DFT results

| compound | space group | method | result |
|---|---|---|---|
| monoclinic Cl8OOs2 | C2/m, monoclinic | r2SCAN+rVV10 shifted to the HSE06 gap | long-wavelength limit of the optical refractive index n_∞ 2.43; ion-clamped dielectric constant 5.92; n at 589 nm 3.13; optical birefringence (λ → ∞) 0.319; Δn(589 nm) 1.071; E_onset (direct absorption, α = 1/μm) 1.82 eV |
| FeCH3PO3·H2O | P21 | r2SCAN+rVV10 shifted to the HSE06 gap | long-wavelength limit of the optical refractive index n_∞ 1.56; ion-clamped dielectric constant 2.45; n at 589 nm 1.58; optical birefringence (λ → ∞) 0.033; Δn(589 nm) 0.035; Abbe number (ν_d) 72 |